{"compound": "Cs3NaS2", "space_group": "Ibam", "method": "HSE06", "calculated least direct gap [eV]": 3.11}
{"compound": "TaVC", "space_group": "P2/m", "method": "r²SCAN+rVV10, for the best-conducting or the mean polarisation", "remark": "above a zero of ε1 at 0.56 eV that is too damped to count", "energy of the lowest plasmon for the best-conducting or the mean polarisation [eV]": 22.80}
{"compound": "MgBeTe2", "space_group": "I-42d", "system": "temperature: 300, mass of: Mg, mass: 60.0", "method": "Boltzmann equation in r²SCAN, with Mg's mass set to 60", "mean lattice thermal conductivity at 300 K by the Boltzmann equation in r2SCAN, with one element's mass changed [W/(m K)]": 10.37, "lattice thermal conductivity in its best direction at 300 K by the Boltzmann equation in r2SCAN, with one element's mass changed [W/(m K)]": 10.89, "lattice thermal conductivity in its worst direction at 300 K by the Boltzmann equation in r2SCAN, with one element's mass changed [W/(m K)]": 9.35, "ratio of the best direction's lattice thermal conductivity to the worst's at 300 K by the Boltzmann equation in r2SCAN, with one element's mass changed": 1.16, "mean lattice thermal conductivity with one isotope of each element at 300 K by the Boltzmann equation in r2SCAN, with one element's mass changed [W/(m K)]": 10.87, "mean width of the phonons, as a share of their frequency, at 300 K by the Boltzmann equation in r2SCAN, with one element's mass changed [%]": 0.64}
{"compound": "Ca4InO5", "space_group": "I4/m", "method": "PBEsol", "volume [Å³ per atom]": 13.8}
{"compound": "CuZnW2O8", "space_group": "P1", "method": "Boltzmann equation in r²SCAN+U", "share of the lattice thermal conductivity that is tunnelling between modes at 300 K by the Boltzmann equation in r2SCAN+U [%]": 8.42, "mean width of the phonons, as a share of their frequency, at 300 K by the Boltzmann equation in r2SCAN+U [%]": 2.36}
{"compound": "MgZn3Te4", "space_group": "P-43m", "method": "r²SCAN+rVV10", "lattice thermal conductivity along a at 300 K by the Boltzmann equation in r2SCAN [W/(m K)]": 12.28, "lattice thermal conductivity along b at 300 K by the Boltzmann equation in r2SCAN [W/(m K)]": 12.28, "lattice thermal conductivity along c at 300 K by the Boltzmann equation in r2SCAN [W/(m K)]": 12.28, "free path beyond which half of the heat is carried at 300 K by the Boltzmann equation in r2SCAN [nm]": 328.0, "mean lattice thermal conductivity with one isotope of each element at 300 K by the Boltzmann equation in r2SCAN [W/(m K)]": 12.67, "share of the heat-carrying phonons' scattering that is by four-phonon collisions at 300 K by the Boltzmann equation in r2SCAN [%]": 21.0}
{"compound": "PrZn2Ga2(103)", "space_group": "I4/mmm", "method": "r2SCAN", "work function [eV]": 4.00}
{"compound": "columbite-type ZnV2O6", "method": "r²SCAN+U", "net magnetic moment [μB per atom]": 0.00}
{"compound": "Er3GaS6", "space_group": "Cmc21", "system": "(110) surface", "method": "r²SCAN+rVV10", "surface energy [J/m²]": 0.79}
{"compound": "In3S4", "space_group": "Fd-3m", "system": "(311) surface", "method": "r2SCAN", "surface energy [J/m²]": 0.17}
{"compound": "AgNi2SeO6", "space_group": "P1", "method": "r²SCAN+U", "shear modulus [GPa]": 54, "Young's modulus [GPa]": 145}
{"compound": "ZrSnO4", "space_group": "Cmmm", "method": "r²SCAN+rVV10", "formation energy [eV per atom]": -2.83}
{"compound": "Ca2FeTaO6(10-1)", "space_group": "P2_1/m", "method": "r2SCAN", "ionization potential [eV]": 4.08}
{"compound": "MgHgSn2P4", "space_group": "I-4", "system": "temperature: 300", "method": "HSE06", "lattice thermal conductivity along c at 300 K by the Boltzmann equation in HSE06 [W/(m K)]": 5.14}
{"compound": "Sr5Si2N6", "space_group": "C2/c", "method": "r2SCAN", "shear modulus [GPa]": 42, "Young's modulus [GPa]": 108}
{"compound": "Bi3O3S", "space_group": "R-3", "method": "r2SCAN", "bulk modulus [GPa]": 30}
{"compound": "HfS2", "space_group": "Pnma", "method": "a fit to the RPA's screening (on r²SCAN's bands)", "inverse range of the screening [Å⁻¹]": 1.40}
{"compound": "KBaCoF6", "space_group": "F-43m", "method": "r²SCAN+U", "lowest optical vibration at Γ [cm⁻¹]": 87}
{"compound": "Ga27As25N2", "space_group": "P1", "method": "r2SCAN", "volume [Å³ per atom]": 21.7}
{"compound": "Ba3Ga3TaSi2O14", "space_group": "P321", "method": "r2SCAN", "formation energy [eV per atom]": -2.91}
{"compound": "Ni4Si(121)", "space_group": "I4/m", "system": "spin-unpolarized", "method": "r2SCAN", "work function [eV]": 5.12}
{"compound": "Ba3Pd4As4", "space_group": "C2/m", "method": "r2SCAN", "volume [Å³ per atom]": 23.6}
{"compound": "Cs4IrO5", "space_group": "I4", "system": "(101) surface", "method": "r2SCAN", "remark": "perhaps lowered by a distortion", "surface energy [J/m²]": 0.24}
{"compound": "TlYS2", "space_group": "R-3m", "method": "r²SCAN+rVV10", "volume [Å³ per atom]": 25.8}
{"compound": "TiMo7", "space_group": "P4/mmm", "method": "r2SCAN", "formation energy [eV per atom]": -0.09}
{"compound": "La4Cu3Bi8", "space_group": "P-42m", "method": "r2SCAN", "lowest plasma frequency of any direction [eV]": 1.80, "highest plasma frequency of any direction [eV]": 5.23, "plasma frequency along a [eV]": 5.23, "plasma frequency along b [eV]": 5.23, "plasma frequency along c [eV]": 1.80, "root-mean-square Fermi velocity [10⁵ m/s]": 7.70}
{"compound": "Mg2Si2Sb3P", "space_group": "C2", "method": "r2SCAN", "formation energy [eV per atom]": -0.20}
{"compound": "Sn3GeO8", "space_group": "Immm", "method": "r²SCAN+rVV10", "bulk modulus [GPa]": 219}
{"compound": "Ni6GeSi", "space_group": "P4/mmm", "method": "r2SCAN", "bulk modulus [GPa]": 227}
{"compound": "TiMoAs2", "space_group": "Pmc2_1", "method": "r2SCAN", "ratio of the second-greatest to the greatest of the three principal plasma energies": 0.85, "share of sunlight that a flat surface absorbs [%]": 48, "transmittance of daylight through a film 200 nm thick [%]": 0.00, "plasmonic quality −ε1/ε2 at 555 nm": 0.00, "reflectance at 555 nm [%]": 50, "contrast of the reflectance between polarisations at 555 nm [points]": 6}
{"compound": "NiP2O6", "space_group": "C2/c", "method": "r²SCAN+U", "remark": "without scattering by spins", "lattice thermal conductivity along a at 300 K by the Boltzmann equation in r2SCAN+U [W/(m K)]": 2.13, "lattice thermal conductivity along b at 300 K by the Boltzmann equation in r2SCAN+U [W/(m K)]": 2.80, "lattice thermal conductivity along c at 300 K by the Boltzmann equation in r2SCAN+U [W/(m K)]": 2.24, "lattice thermal conductivity in its best direction at 300 K by the Boltzmann equation in r2SCAN+U [W/(m K)]": 2.80, "mean lattice thermal conductivity with one isotope of each element at 300 K by the Boltzmann equation in r2SCAN+U [W/(m K)]": 2.44}
{"compound": "Zn3BeTe4", "space_group": "I-42m", "system": "temperature: 900, bands: hse06, carriers: electrons, doping: 19", "method": "r²SCAN's bands fitted to HSE06's (with spin-orbit coupling)", "band gap of the bands used, in HSE06 with spin-orbit coupling [eV]": 2.49}